optB86b-vdW+U predicts that the (100) surface of NbTiO4 [I-4m2] (7.9 Å film) (remark: doubtful) has a density of states within about 0.2 eV of the Fermi energy of 0.208 states/eV per atom.